Simulation summary

| Compound | Space group | Case | Method | Remark | Result | experimental value |
|---|---|---|---|---|---|---|
| Ni3Cd2Sn2 | C2/m | (110) surface, 8.0 Å film | DFT-r2SCAN | - | work function 4.1 eV | - |
| In2GeSiO7 | Cm | - | DFT-PBEsol | - | mass density 5.351 g/cm3; average nearest-neighbor distance 1.763 Å; unit-cell parameter a 6.602 Å; b 8.770 Å; cell length c 4.848 Å; angle β between the conventional lattice vectors a and c 102.0 ° | - |
| In3AlO6 | R3 | Ge substituting for In (site 1 of 3), 1 in 12 | PET-OMat-S+D3(BJ) (machine-learned potential) | - | substitution energy 1.1 eV | - |
| L12 Au3Ag | - | neutral vacancy on the Au sublattice (V_{Au}), supercell of 32 atoms, under silver-rich conditions | DFT-PBEsol | - | energy of formation 0.7 eV | - |
| beta-tin(IV) nitride | - | (0001) face, slab thickness = 3.5 Å | DFT-HSE06 | - | calculated Eg^dir 2.338 eV | bulk Sn3N4 (γ, spinel, Fd-3m): band gap = 1.55 eV |
| α-quartz GeO2 | P3121 | (0001) surface, 11.5 Å film | PW91 | - | calculated energy band gap 3.1 eV | bulk GeO2 (hexagonal, quartz type, P3121): band gap = 6.6 eV |
| rhombohedral boron nitride | - | two-dimensional crystal, 3-layer-thick film | PBE0@PBE | doubtful | CBM depth below vacuum 0.5 eV | BN (cubic, F-43m): electron affinity = -0.3 eV |
| niobium iron antimonide | F-43m | neutral vacancy on the Nb sublattice (V_{Nb}), relative to the pure elements, supercell of 24 atoms | DFT-PBE | doubtful | energy of formation 3.1 eV | - |
| zincblende boron phosphide | - | (110) face, slab thickness = 4.8 Å | DFT-PBEsol | - | work function 5.9 eV | - |
| In2SeS | P3m1 | sheet, 4 layers | PBE+D4 | doubtful | CBM depth below vacuum 4.6 eV | - |
| CoNi2Cu2 | I4/mmm | (110) face, slab thickness = 7.0 Å | DFT-PBEsol | - | magnetic moment per atom 0.6 Bohr magnetons per atom | - |
| CdZnSSe | P3m1 | (11-20) face, slab thickness = 8.2 Å | PET-OMAD-S (machine-learned potential) | - | surface energy 0.2 J/m^2 | - |
| RbAuI3 | C2/m | (010) face, slab thickness = 11.8 Å | MACE-MPA-0 (machine-learned potential) | - | surface energy 0.1 J/m^2 | - |
| NbW3Se8 | Pmm2 | neutral vacancy on the Se sublattice (V_{Se}) (site 4 of 4), relative to the pure elements, supercell of 24 atoms | PBE+D3(BJ) | - | energy of formation 2.7 eV | - |
| LiInTe2 | P3m1 | (11-20) surface, 6.8 Å film | HSE06+D3(BJ) | - | valence band maximum below the vacuum level 6.0 eV | - |
| MnP-type iridium monosilicide | - | - | DFT-PBE | - | DOS within ~0.2 eV of EF 0.423 states/eV per atom | - |